beta-Si₃N₄, vacant nitrogen site complexed with silicon-site carbon, charge +1, on the N site with 3 Si at 1.73 Å, atom: Si with 3 N at 1.74 to 1.76 Å, 1.6 Å from the defect by PBEsol ΔSCF on r2SCAN geometries (remark: such values missed their lab check; the frozen core may make Si's shifts 10 to 20% too large) → E_B(Si 2p) − E_B(Si 2p, perfect crystal) 0.05 eV
gas-phase conversion of Rh(CH₂CHCH₂)₃ to Rh(CH₂CHCH₂)₂Cl via protonolysis by HCl with release of CH₃CHCH₂ by transition-state theory with Eckart tunneling on PBE0-D3(BJ)//ωB97X-D3(BJ) (remark: the same calculation in ωB97M-V missed its lab check on rates) → log10 of the high-pressure-limit rate constant (cm³ molecule⁻¹ s⁻¹) at 100 °C -17.3, log10 of the high-pressure-limit rate constant (cm³ molecule⁻¹ s⁻¹) at 200 °C -16.5, log10 of the high-pressure-limit rate constant (cm³ molecule⁻¹ s⁻¹) at 300 °C -16.0, log10 of the high-pressure-limit rate constant (cm³ molecule⁻¹ s⁻¹) at 400 °C -15.6
gaseous Mo(CO), name: carbonylmolybdenum by binary-encounter-Bethe (BEB) theory on Hartree-Fock orbitals with an ωB97M-V threshold (remark: not checked against measurements; Hartree-Fock's electronic state may differ from DFT's) → σ_ion (total, electron impact, 50 eV) 8.48 Å², σ_ion (total, electron impact, 70 eV) 8.83 Å², σ_ion (total, electron impact, 100 eV) 8.59 Å², σ_ion (total, electron impact, 200 eV) 6.91 Å², σ_ion (total, electron impact, 500 eV) 4.14 Å², σ_ion (total, electron impact, 1000 eV) 2.53 Å²
Ir–hfac bond cleavage on Ir(111) (Ir(hfac)(CO)* → Ir(CO)* + hfac*), hfac: hexafluoroacetylacetonate by harmonic transition-state theory on optB88-vdW//rev-vdW-DF2 (remark: the same calculation in rev-vdW-DF2 missed its lab check on barriers; DFT didn't follow the whole path) → log10 of the forward rate constant in s⁻¹ at 200 °C 5.1, log10 of the forward rate constant in s⁻¹ at 300 °C 6.4, log10 of the forward rate constant in s⁻¹ at 400 °C 7.4, log10 of the reverse rate constant in s⁻¹ at 300 °C, per site at unit coverages 9.1
amorphous RuO₂ film on Ru(0001) bearing 3.8 OH/nm² (model of the native oxide on Ru), reaction Hacac → acac* + H* (by O-H scission; Hacac = acetylacetone (enol)), surface cell area 1.57 nm² by r2SCAN+rVV10 (remark: one patch of a glass that a learned potential made) → atoms-in-molecules (AIM) charge of the reacting Ru atom at the transition state 1.34 e, atoms-in-molecules (AIM) charge of the reacting H atom at the transition state 0.65 e
acetic acid adsorbed on bare cubic TaN(100), distorted, molecularly adsorbed at 0.65 per nm² by RPA@PBEsol//r2SCAN+rVV10 (remark: not checked against measurements; the thin slab distorts; the surface is metastable, as it has a lower form; at best metastable, as a reacted form is lower in r2SCAN+rVV10) → E_ad (negative values indicate attraction to the surface) -1.70 eV
3C-SiC in F-43m, no. 216, silicon-site gold, neutral charge state, spin moment 3 μ_B, defect density 1×10²⁰ cm⁻³ by r2SCAN + T-matrix and Boltzmann transport (remark: this method missed its lab check; leaves out scattering by the defect's spin or reorientation) → phonon thermal conductivity at 200 K 206 W/(m K), phonon thermal conductivity at 400 K 148 W/(m K), phonon thermal conductivity at 600 K 113 W/(m K)
unsupported 5-cation-layer (011) slab cleaved from ferroelectric o-Hf₀.₅Zr₀.₅O₂ (Pca21), polar axis along c, alternating Hf and Zr planes, clean surfaces by PBEsol on r2SCAN+rVV10 geometries (remark: not checked against measurements) → energy of the parent bulk crystal relative to the bulk monoclinic (P21/c) phase 55.2 meV per cation
amorphous Ga-Zn-O with Ga:Zn = 1:1, O atom (bonded to 1 Ga and 3 Zn; 2.99 Å from the defect) at interstitial H (charge +1; as a hydroxyl; nearest metals Ga at 2.4 Å, Ga at 2.6 Å, Zn at 2.6 Å, Zn at 2.6 Å and Zn at 2.6 Å) by r2SCAN (remark: not checked against measurements; a learned potential made the glass; includes a lasting rearrangement of the glass; without the cell's charged background, about 0.2 eV higher per unit of positive charge; with the core hole its sign may differ) → initial-state contribution to the O 1s binding energy shift from the average over O atoms in the defect-free film 0.72 eV, initial-state ΔBE(O 1s) vs. the same atom without the defect 0.27 eV
bromellite (BeO), oxygen-site fluorine, ground-state structure at each charge state q by HSE06 (remark: not checked against measurements) → relaxation volume in charge state +1 with the Fermi level at the valence band maximum 2.1 Å3, V_rel (q = +1, E_F = CBM) 10.1 Å3, strain derivative of the defect formation energy, dE_f/dε, for biaxial tension in the (001) plane, q = +1, E_F at the VBM 5 meV/%, strain derivative of the defect formation energy under uniaxial tension along [100], charge state +1, Fermi level at the VBM 2 meV/%
SiI4 adsorbed on α-cristobalite SiO2(101) with 4.9 single silanols per nm², coverage 0.61 per nm², intact by r2SCAN+rVV10 → sum of the net atomic Bader charges over the adsorbate 0.09 e, change in vacuum level on adsorption -0.29 eV
adsorbate-free Cu(111), surface Cu atom (bonded to 9 Cu, and to I of the adsorbate; 0.2 Å below the adsorbate-free surface's top heavy atom) beside intact adsorbed IF5, 1.14 nm⁻² coverage by r2SCAN ΔSCF on r2SCAN+rVV10 geometries (remark: its lab check passed, but had no case like this; partly dissociated, with a bond stretched by over 18%) → BE(Cu 2p3/2) relative to the Fermi edge with single-line experimental calibration 933.09 eV, binding energy offset of the copper 2p3/2 photoemission peak from the substrate's own peak 0.29 eV, Cu 2p3/2 XPS shift due to initial-state effects, measured from the substrate's own peak 0.20 eV, Cu 2p3/2 final-state shift vs. the substrate line 0.09 eV
gaseous PCl2(SMe), name: dichloro(methanethiolato)phosphine by CCSD(T)//ωB97X-D3(BJ) (remark: not checked against measurements) → ionisation energy (vertical) 9.74 eV, adiabatic IE 9.00 eV, adiabatic electron affinity 1.15 eV, VDE (anion) 3.01 eV
rearranged form of amorphous Al2O3 with F, after replacing 0.9 O per nm² by 2 F each, removal of one surface atom as AlF3(g), 1.11 nm² cell by HSE06//r2SCAN+rVV10 (remark: not checked against measurements; an upper bound; one patch of a glass that a learned potential made) → lowest-energy removal cost among the sites examined, any ligands taken off the surface 3.52 eV
gas-phase reaction InCl2(NMe2) → InHCl2 + MeN=CH2 by ωB97M(2)//PBE0-D3(BJ) (remark: not checked against measurements) → ΔH_298K for the reaction 97.4 kJ mol⁻¹
amorphous SiBCN with 8% H (modelled as Si28B24N54C8H10), reaction Si-N + HF → Si-F + H-N of one molecule with one Si-N bond, at one 1.67 Å bond picked as typical, with the attacked Si bonded to 3 N and 1 C, and the leaving N to 3 Si at angles of 124° and 140° to the bond by PBE0-D3(BJ) on r2SCAN+rVV10 geometries (remark: the same calculation in r2SCAN+rVV10 missed its lab check on reaction energies; the glass is a bond-switching model; other bonds change too; this glass's gap and easiest reactions may be those of defects; the molecule falls apart with no barrier; the attacked bond doesn't fully break) → energy of reaction from the separated gas molecule and glass, negative when energetically favored 0.11 eV
antipolar orthorhombic (Pbca) ZrO2 with Ce on 12.5% of the cation sites, with the dopants clustered on neighbouring sites, supercell of Zr₂₈Ce₄O₆₄, σ_ij = 0 for all components by r2SCAN (remark: not checked against measurements) → energy referenced to the polar Pca21 structure -4.5 meV per formula unit
single gas-phase pair of neutral Rh and Cs atoms, b = 0 trajectory on the lowest electronic state found, as a function of relative translational energy by scalar-relativistic MP2 (remark: not checked against measurements; less sure, as one determinant describes the pair poorly) → turning-point distance for a collision energy of 300 eV 0.980 angstrom
dissociative electron attachment to gas-phase AlBr₂I yielding AlBr₂⁻ + I by ωB97M-V//ωB97X-D3(BJ) (remark: not checked against measurements) → 0 K thermochemical limit for the reaction 0.78 eV
Hf₀.₅Zr₀.₅O₂:Sc (Pca2₁, 6.25% cation-site substitution, 1.56% of O sites vacant for charge balance), (111) film, -1% biaxial strain, Hf₁₅Zr₁₅Sc₂O₆₃ SQS cell, single domain, axis 1 = long axis, axis 3 ∥ P (fluorite reference) by r2SCAN+rVV10 (remark: not checked against measurements) → elastic tensor component C44 88 GPa, elastic tensor component C55 92 GPa, elastic tensor component C66 127 GPa
gaseous VBr2, name: vanadium dibromide by ωB97M-V without VV10//ωB97X-D3(BJ) (remark: not checked against measurements) → mean static electronic polarizability volume α′ 11.4 Å3
dissociation of [Cu(C₂H₄NO₂)(H₂O)₄]⁺ into [Cu(C₂H₄NO₂)(OH)(H₂O)₂], H₂O and H⁺ in water, ligand, in any protonation state: glycinate by r2SCAN-D4/SMD//B3LYP-D4 with no outer waters and a literature proton hydration energy (remark: the same calculation in ωB97M-V/SMD missed its lab check; the method's mean absolute error on like measurements is 4.0 log units) → dissociation constant (pKa, 25 °C) 6.5
Zn in hcp Ru at the symmetric tilt grain boundary with boundary plane (11-23) and rotation axis [1-100], one segregated atom for every 0.83 nm² of boundary by RPBE (remark: only its sign in r2SCAN was checked against measurements) → ΔW_sep per solute atom (Rice-Wang), solute at the most stable site of either fracture surface, negative for embrittlement -0.96 eV
silver atom replacing selenium in a free-standing 2H-MoSe₂ monolayer by r2SCAN+rVV10 (remark: a lower bound, as the guest's own compounds aren't counted; not checked against measurements) → formation energy in charge state 0, Mo-rich conditions, with Ag in equilibrium with fcc Ag 2.26 eV, formation energy in charge state 0, Se-rich conditions, with Ag in equilibrium with fcc Ag 3.28 eV